- fcc Al, Vac_Al⁰ center, relative to the pure elements, supercell of 27 atoms: PBE+D3(BJ) (remark: doubtful: it includes the strain energy of another functional's geometry) formation energy 0.94 eV; vs lab value: Al (fcc, Fm-3m): vacancy formation energy 0.66 eV (quenching)
- Ir2PtNiSi4 (space group Pm), Ir_Pt⁰ center, relative to the pure elements, supercell of 32 atoms: r2SCAN meta-GGA formation energy -0.03 eV
- W3MoSe6Te2 (space group P-6m2), W_i⁰ center, relative to the pure elements, supercell of 36 atoms: DFT-LDA (remark: doubtful: it includes the strain energy of another functional's geometry) formation energy 2.81 eV
- BaTi2As2O (space group P4/mmm), neutral As vacancy, 24-atom cell, from the pure elements: PET-OMat-S (machine-learned potential) formation energy 2.50 eV
- MgZn4O5 (space group R3m), Vac_O⁰ center (site 4 of 5), relative to the pure elements, supercell of 30 atoms: DFT (PBE) formation energy 3.67 eV
- BiSbTe3, neutral Te-on-Sb antisite in a sheet, 20-atom cell, from the pure elements: PET-OMat-S (machine-learned potential) formation energy 0.82 eV
- α-Sn, Vac_Sn⁰ center, relative to the pure elements, supercell of 32 atoms: vdW-DF2 formation energy 1.41 eV; vs lab value: Sn (β, I41/amd): vacancy formation energy 0.51 eV
- Ca2SnGe2 (space group P4/mbm), neutral Sn-on-Ca antisite, 30-atom cell, from the pure elements: r2SCAN meta-GGA formation energy 2.65 eV